a polar o-phase (Pca21) HfO₂ (100) film with 6 layers of metal ions and vacuum on both sides (c as the polar axis, uptake of 2 HCl per surface in a 25 Å² cell) was studied in r2SCAN+rVV10 (remark: not checked against measurements), where its surface stress component parallel to the 5.01 Å lattice vector (positive = tensile) equals -4.79 N/m, its transverse surface stress (90° to the 5.01 Å cell axis, tensile > 0) equals -5.11 N/m and its magnitude of the shear component of the surface stress along the 5.01 Å axis equals 1.43 N/m.